DFT results

Formula  Symmetry  System  experimental value  Functional  Result
Na3CaAg8  R3m  -  -  r²SCAN  r2SCAN square-wire resistivity ρ (w = 8 nm, T = 300 K) 22.4 uOhm cm
Li2ScAlS4  C2, monoclinic  -  -  r²SCAN  ion-clamped dielectric constant (r²SCAN) 5.94
Ag3Sn3Ge2P6  I-43m, cubic  -  -  r2SCAN+rVV10  theoretical density 5.45 g/cm3; energy above the lowest-energy combination of other phases 59 meV atom⁻¹; cohesive energy 3.53 eV per atom
NaLa2BiSeS  P-3m1  -  -  Meep, on r2SCAN with the gap of HSE06  wire-grid polarizer extinction ratio at 248 nm 35.0 dB; optical transmission through the wire-grid polarizer (WGP) at 248 nm 44 %
Y2W3O12  Pba2, orthorhombic  -  Y2W3O12 (Pbcn): density = 4.4 g/cm³  r²SCAN  theoretical density 5.36 g/cm3; energy above the lowest-energy combination of other phases 20 meV atom⁻¹; cohesive energy 6.74 eV per atom
AlGe2Si2As  P3m1, trigonal  -  -  HSE  computed smallest direct gap 0.49 eV
CaLu2O4  Pnma, orthorhombic  gap: own, wavelength: 589, thickness: 500  -  r2SCAN with independent particles and r2SCAN's gap, at 589 nm  sub-direct-gap refractive index n(589 nm) 2.08; birefringence Δn at 589 nm for a photon energy below the direct gap 0.050
Cu3MoO6  Pa-3, cubic  -  -  r2SCAN+U  theoretical density 5.43 g/cm3; energy above the lowest-energy combination of other phases 18 meV atom⁻¹
PaS  Fm-3m, cubic  -  -  r²SCAN  net magnetic moment μ 0.40 μB/atom
AlCl3  Fddd, orthorhombic  -  -  HSE  computed band gap Eg 6.53 eV
Zn2SiAs2Se  I-4m2  temperature: 300  -  Boltzmann equation in r2SCAN  Tr(κL)/3 (r2SCAN, T = 300 K) 17.0 W/(m·K); lattice thermal conductivity along the least conductive direction at 300 K (BTE, r2SCAN) 11.84 W/(m·K); max-to-min anisotropy ratio of the phonon thermal conductivity at 300 K from r²SCAN BTE calculations 1.66; mean relative spectral width of the phonon modes at 300 K from Boltzmann transport theory at the r²SCAN level 0.75 %; off-diagonal fraction κOD/κL at 300 K (BTE, r2SCAN) 0.55 %
Ag3SbSe2S2  Pmn21, orthorhombic  -  -  r2SCAN+rVV10  cell volume per atom 24.6 Å3/atom